Calculations on the (0001) facet of BiSn3Au3 (R-3, No. 148) (t_film = 12.1 Å) with HISS (remark: doubtful: it includes the strain energy of another functional's geometry) yield a surface energy per unit area of 0.4 J m⁻².
With hybrid DFT (HSE06), we obtain for the (100) facet of Nb2Se (C2/m, No. 12) (t_film = 6.9 Å) (remark: doubtful: it includes the strain energy of another functional's geometry) a surface energy per unit area of 1.0 J m⁻².
Calculations on the (010) surface of MgPb2S3 (Immm) (11.5 Å film) with DFT (r2SCAN) yield a surface energy per unit area of 0.1 J m⁻².
Calculations on the (11-20) facet of PdPtLa2 (R-3m, No. 166) (t_film = 4.2 Å) with r2SCAN+SOC (remark: doubtful: it includes the strain energy of another functional's geometry) yield a surface energy per unit area of 1.0 J m⁻².
Calculations on the (11-20) surface of Al5P2As2Sb (R3m) (8.0 Å film) with HSE12 (remark: doubtful: it includes the strain energy of another functional's geometry) yield a surface energy per unit area of 0.8 J m⁻².
Calculations on the (100) facet of Pd3AsSe (C2/m, No. 12) (t_film = 15.3 Å) with PET-OMAD-S (machine-learned potential) yield a surface energy per unit area of 0.5 J m⁻².
With MACE-MPA-0+D3(BJ) (machine-learned potential), we obtain for the (010) facet of ordered InP0.5As0.5 (Pmc21, No. 26) (t_film = 21.9 Å) a surface energy per unit area of 0.6 J m⁻².
With DFT (r2SCAN), we obtain for the (010) facet of double perovskite NiMnIn2O6 (t_film = 10.6 Å) a surface energy per unit area of 1.5 J m⁻².
With DFT (r2SCAN), we obtain for the (100) facet of AlCaSi (I41md, No. 109) (t_film = 12.6 Å) a surface energy per unit area of 1.0 J m⁻².
Calculations on the (11-20) facet of Mg2B (P-3m1, No. 164) (t_film = 6.3 Å) with DFT (r2SCAN) yield a surface energy per unit area of 1.2 J m⁻².
Calculations on the (010) surface of AuBiO2 (P21/m) (10.9 Å film) with hybrid DFT (HSE06) yield a surface energy per unit area of 0.3 J m⁻².
Calculations on the (100) facet of actinium oxychloride (AcOCl) (P4/nmm, No. 129) (t_film = 6.3 Å) with hybrid DFT (HSE06) yield a surface energy per unit area of 0.7 J m⁻².
With r2SCAN+D3(BJ), we obtain for the (110) facet of Zr4CN3 (P4/mmm, No. 123) (t_film = 4.6 Å) a surface energy per unit area of 2.0 J m⁻².
With vdW-DF-cx, we obtain for the (10-11) facet of Co2HfP2 (P-3m1, No. 164) (t_film = 13.9 Å) (remark: doubtful: it includes the strain energy of another functional's geometry) a surface energy per unit area of 1.9 J m⁻².
With hybrid DFT (HSE06), we obtain for the (110) surface of Pt2Ni3Al5 (P4/mmm) (8.3 Å film) (remark: doubtful: it includes the strain energy of another functional's geometry) a surface energy per unit area of 1.4 J m⁻².
With DFT (PBEsol), we obtain for the (100) facet of copper(II) tantalate (CuTa2O6) (P-1, No. 2) (t_film = 10.9 Å) (remark: not the ground state) a surface energy per unit area of 0.8 J m⁻².